Calculated properties

With HSE06 on r2SCAN geometries, we obtain for an In atom (bonded to 5 O; 3.04 Å from the defect) at interstitial H (charge +1; as a hydroxyl; nearest metals Ga at 2.3 Å, In at 2.7 Å, In at 2.8 Å, Ga at 2.8 Å and In at 3.0 Å) in InGaZnO4 in the amorphous phase (remark: such values missed their lab check, which had only other elements; a learned potential made the glass) a C_Q (e²qQ/h) of ¹¹⁵In of 296 MHz. With DFT (r2SCAN), we obtain for an In atom (neighbours O at 2.08, 2.15, 2.20, 2.24 and 2.26 Å; H at 1.84 Å; nearest metal Zn at 2.94 Å; 1.84 Å from the defect) at interstitial H (charge -1; as H on metal; nearest metals In at 1.8 Å, Zn at 1.9 Å, Zn at 1.9 Å, Zn at 2.3 Å and Ga at 3.2 Å) in amorphous multicomponent oxide with In, Ga and Zn cations in a mole ratio of 2:1:1 (remark: such values missed their lab check, which had only other elements; a learned potential made the glass; usually not the lowest form at this charge) a C_Q (e²qQ/h) of ¹¹⁵In of 216 MHz and an electric field gradient asymmetry parameter of 0.25. With DFT (r2SCAN), we obtain for an In atom (bonded to 6 O at 2.08 to 2.30 Å) in amorphous In-Ga-Zn oxide (In:Ga:Zn = 10:1:1) (defect-free, quenched sample 2) (remark: such values missed their lab check, which had only other elements; a learned potential made the glass) a C_Q (e²qQ/h) of ¹¹⁵In of -220 MHz and an electric field gradient asymmetry parameter of 0.07. Calculations on an In atom (bonded to 6 O; to 5 O without the defect; 3.45 Å from the defect) at an O vacancy holding one H (charge -1; as H on metal; the missing O was bonded to 3 In; nearest metals In at 1.8 Å, In at 1.9 Å, In at 2.2 Å, In at 3.5 Å and In at 3.5 Å) in In2O3 in the amorphous phase with LAK on r2SCAN geometries (remark: such values missed their lab check, which had only other elements; a learned potential made the glass; it may ionize in a larger cell; metals trap two of the electrons, and in HSE06 such forms are almost never as stable as charge +1) yield a C_Q (e²qQ/h) of ¹¹⁵In of -226 MHz. With LAK on r2SCAN geometries, we obtain for an In atom (bonded to 5 O; to 4 O without the defect; 3.76 Å from the defect) at interstitial H (charge -1; as H on metal; nearest metals Zn at 1.6 Å, In at 2.1 Å, Ga at 2.7 Å, In at 2.8 Å and In at 3.3 Å) in amorphous multicomponent oxide with In, Ga and Zn cations in a mole ratio of 2:2:1 (remark: such values missed their lab check, which had only other elements; a learned potential made the glass; usually not the lowest form at this charge; includes a lasting rearrangement of the glass) a C_Q (e²qQ/h) of ¹¹⁵In of 188 MHz. With HSE06 on r2SCAN geometries, we obtain for an In atom (bonded to 4 O; to 5 O without the defect; 2.49 Å from the defect) at an O vacancy (charge +2; the missing O was bonded to 4 In; nearest metals In at 2.1 Å, In at 2.4 Å, In at 2.5 Å, In at 2.6 Å and Zn at 3.7 Å) in amorphous multicomponent oxide with In, Ga and Zn cations in a mole ratio of 5:1:3 (remark: such values missed their lab check, which had only other elements; a learned potential made the glass) a C_Q (e²qQ/h) of ¹¹⁵In of 325 MHz. With DFT (r2SCAN), we obtain for an In atom (bonded to 5 O at 2.07 to 2.26 Å) in amorphous multicomponent oxide with In, Ga and Zn cations in a mole ratio of 4:1:1 (defect-free, melt-quenched sample 4) (remark: such values missed their lab check, which had only other elements; a learned potential made the glass) a C_Q (e²qQ/h) of ¹¹⁵In of -194 MHz and an electric field gradient asymmetry parameter of 0.77. With HSE06 on r2SCAN geometries, we obtain for an In atom (neighbours O at 2.03, 2.07, 2.09, 2.16 and 2.25 Å; nearest metal In at 3.15 Å; 2.83 Å from the defect) at interstitial H (charge +1; as a hydroxyl; nearest metals In at 2.6 Å, Ga at 2.8 Å, In at 2.8 Å, Ga at 3.0 Å and Ga at 3.0 Å) in amorphous In-Ga mixed oxide with a molar In-to-Ga ratio of 1:1 (remark: such values missed their lab check, which had only other elements; a learned potential made the glass) a C_Q (e²qQ/h) of ¹¹⁵In of 362 MHz and an electric field gradient asymmetry parameter of 0.74. With DFT (r2SCAN), we obtain for an In atom (neighbours O at 2.13, 2.18, 2.24, 2.27 and 2.27 Å; H at 1.84 Å; nearest metal Zn at 2.85 Å; 1.84 Å from the defect) at interstitial H (charge -1; as H on metal; nearest metals In at 1.8 Å, Zn at 2.2 Å, Zn at 2.5 Å, Zn at 3.2 Å and In at 3.3 Å) in amorphous multicomponent oxide with In, Ga and Zn cations in a mole ratio of 5:1:6 (remark: such values missed their lab check, which had only other elements; a learned potential made the glass; usually not the lowest form at this charge) a C_Q (e²qQ/h) of ¹¹⁵In of -250 MHz and an electric field gradient asymmetry parameter of 0.49. Calculations on an In atom (neighbours O at 2.07, 2.17, 2.18, 2.23, 2.26 and 2.35 Å; nearest metal Zn at 3.17 Å; 2.71 Å from the defect) at interstitial H (charge +1; as a hydroxyl; nearest metals In at 2.6 Å, In at 2.6 Å, In at 2.7 Å, Ga at 2.8 Å and In at 3.0 Å) in amorphous multicomponent oxide with In, Ga and Zn cations in a mole ratio of 4:2:3 with DFT (r2SCAN) (remark: such values missed their lab check, which had only other elements; a learned potential made the glass; the sign means little, as η is near 1) yield a C_Q (e²qQ/h) of ¹¹⁵In of 194 MHz and an electric field gradient asymmetry parameter of 0.93. With DFT (r2SCAN), we obtain for an In atom (bonded to 5 O and 1 H; to 6 O without the defect; 2.02 Å from the defect) at an O vacancy holding one H (charge +1; as H on metal; the missing O was bonded to 3 In; nearest metals In at 2.0 Å, In at 2.0 Å, In at 2.2 Å, Ga at 3.5 Å and Zn at 3.7 Å) in amorphous In-Ga-Zn oxide (In:Ga:Zn = 3:1:2) (remark: such values missed their lab check, which had only other elements; a learned potential made the glass; the sign means little, as η is near 1) a C_Q (e²qQ/h) of ¹¹⁵In of 115 MHz and an electric field gradient asymmetry parameter of 0.90. Calculations on an In atom (bonded to 5 O at 2.07 to 2.22 Å) (the lower in coupling of 2 such) in amorphous multicomponent oxide with In, Ga and Zn cations in a mole ratio of 3:1:1 (defect-free, melt-quenched sample 2) with DFT (r2SCAN) (remark: such values missed their lab check, which had only other elements; a learned potential made the glass) yield a C_Q (e²qQ/h) of ¹¹⁵In of 157 MHz and an electric field gradient asymmetry parameter of 0.44.